First-principles data

Compound & Space group & Method & Result \\
\hline
tetragonal Ba$_2$IrPdN & P4/mmm & r²SCAN+rVV10 & field gradient Vzz (Ir) -66.9 ×10²¹ V/m²; field gradient's asymmetry (Ir) 0.00 \\
YScIr2 & Cmmm & DFT-r2SCAN & field gradient Vzz (Ir) 7.71 ×10²¹ V/m²; field gradient's asymmetry (Ir) 0.38; quadrupole coupling size (Ir) 152 MHz; highest NQR line (Ir) 77.8 MHz \\
monoclinic HgCrIrO$_6$ & C2 & DFT-r2SCAN & field gradient Vzz (Ir) 7.78 ×10²¹ V/m²; field gradient's asymmetry (Ir) 0.98; quadrupole coupling size (Ir) 153 MHz; highest NQR line (Ir) 88.1 MHz \\
orthorhombic PdPt$_2$B & Pnma & DFT-r2SCAN & field gradient Vzz (Pt) 5.91 ×10²¹ V/m²; field gradient's asymmetry (Pt) 0.31 \\